Cu4Pd5 (space group I4/mmm); DFT-HSE06; calculated Eg: 0.0 eV
C2N2O6S2 (space group C2/c), under an applied pressure of 3 GPa; rVV10; conduction-band effective mass: 2.51 mₑ
Al2GeS (space group I-42d), at 4 GPa; mBJ; harmonic mean of the directional hole effective masses: 0.611 mₑ; 50th-percentile optical transition energy: 4.524 eV
Ni3PtSe6 (space group R3); MS1 (remark: doubtful: it includes the strain energy of another functional's geometry); enthalpy of formation: -0.2 eV/atom
Co4Hf3Ge4 (space group Immm); SevenNet-l3i5 (machine-learned potential); bulk modulus B0: 161 GPa
HfO2 (space group Pbcn), uniaxial strain ∥ [001]: -1.5%; DFT-r2SCAN; calculated Eg: 5.3 eV; vs measured: unstrained HfO2 (phase not stated): band gap 5.8 eV (approximate value)
Co4MnTi (space group F-43m); TPSS (remark: doubtful); total magnetic moment per atom: 1.4 μ_B/atom
Ir2NpSi2 (space group P4/nmm), uniaxial strain ∥ [001]: +0.75%; DFT-HSE06 (remark: not the ground state); density of states within about 0.2 eV of the Fermi energy: 0.508 states/eV per atom; spin polarization P close to the Fermi level: 15.45 %; maximum atom-resolved spin moment: 3.632 Bohr magnetons; ΔE vs. the undeformed cell: 0.624 meV atom⁻¹; uniaxial stress (+ tensile, − compressive): 1.657 GPa
PdMoNb6 (space group I4/mmm); DFT-PBEsol; density of states within about 0.2 eV of the Fermi energy: 0.775 states/eV per atom
PtGe (space group P6_3/mmc), lattice fixed to that of ZrGe; DFT-PBEsol; calculated Eg: 0.0 eV; vs measured: unstrained PtGe (phase not stated): band gap 0 eV (a metal, no gap)
Co3Ag2Cu (space group C2/m); vdW-DF-cx; total magnetic moment per atom: 0.8 μ_B/atom
C20H10N2 (space group P-1), under an applied pressure of 2 GPa; DFT (LDA); calculated Eg: 0.7 eV
FeCs2BrF6 (space group I4/mmm), uniaxial strain ∥ [110]: -1.2%; DFT-r2SCAN; maximum atom-resolved spin moment: 4.217 Bohr magnetons; ΔE vs. the undeformed cell: 0.636 meV atom⁻¹; uniaxial stress (+ tensile, − compressive): -0.570 GPa
Pb4SnS3Se2 (space group I4/mmm), at 4 GPa; DFT-PBEsol; V/N: 25 Å3/atom
C12H4I4Se2S4 (space group P-1); rVV10; Hill shear modulus: 8.95 GPa; VRH Young's modulus: 22.96 GPa; Hill-averaged Poisson ratio: 0.282
HgPd2Sc3 (space group P4/mmm); DFT-r2SCAN; calculated Eg: 0.0 eV
Bi2SrS4 (space group Cmcm); TPSS (remark: doubtful: it includes the strain energy of another functional's geometry); enthalpy of formation: -0.9 eV/atom
Pt2NiSi3 (space group R3m), -2% biaxial strain in the (11-20) plane; DFT-HSE06; density of states within about 0.2 eV of the Fermi energy: 0.297 states/eV per atom; ΔE vs. the undeformed cell: 6.835 meV atom⁻¹; direction-averaged in-plane stress σip (positive for tension): -3.492 GPa
CrBaLi2O4 (space group I-42m), uudd state; DFT (LDA); total magnetic moment per atom: 0.0 μ_B/atom
Pt3O8 (space group R-3), -1% biaxial strain in the (0001) plane; TM; density of states within about 0.4 eV of the Fermi energy: 0.625 states/eV per atom; ΔE vs. the undeformed cell: 2.290 meV atom⁻¹; direction-averaged in-plane stress σip (positive for tension): -3.110 GPa
ZnMn3La2Ge4 (space group P-4m2); WC; total magnetic moment per atom: 0.8 μ_B/atom
Ni8W (space group I4/mmm); DFT-HSE06; V/N: 11 Å3/atom
GaB3N4 (space group Imm2); GFN1-xTB (tight binding) (remark: doubtful: it relaxed to a cell whose proportions differ from the given one's by over 8%); V/N: 12 Å3/atom
Ni4Mo (space group R-3m); DFT-r2SCAN; enthalpy of formation: 0.2 eV/atom
GaNiPtSc (space group P6_3mc); DFT-PBEsol; enthalpy of formation: -0.8 eV/atom
wurtzite LiBr, under an applied pressure of 4.5 GPa; optB88-vdW; conduction-band effective mass: 0.38 mₑ
Na2Cs3Cl3IBr (space group I-4m2); DFT-HSE06; calculated lowest direct bandgap: 4.579 eV
PtPdZnGa (space group P4mm); DFT-PBEsol; C13: 160.8 GPa; C33: 214.7 GPa; C44: 64.50 GPa; Hill-averaged Poisson ratio: 0.366; vL (polycrystal): 4.450 km/s; transverse acoustic velocity vT in polycrystalline form: 2.046 km/s
Ca8Pd6CuAg (space group Fmm2), -1.5% biaxial strain in the (100) plane; DFT-PBEsol; density of states within about 0.4 eV of the Fermi energy: 0.384 states/eV per atom; ΔE vs. the undeformed cell: 3.030 meV atom⁻¹; direction-averaged in-plane stress σip (positive for tension): -1.273 GPa
Cd2Co5Fe (space group I4/mmm); DFT-r2SCAN; density of states within about 0.2 eV of the Fermi energy: 0.590 states/eV per atom; spin polarization P close to the Fermi level: -48.83 %; maximum atom-resolved spin moment: 2.903 Bohr magnetons
NaNCO (space group R3m), at 4 GPa; HSE06@PBE; calculated lowest direct bandgap: 6.233 eV
Cs5AuAs2 (space group R-3m); DFT-HSE06; calculated Eg: 1.3 eV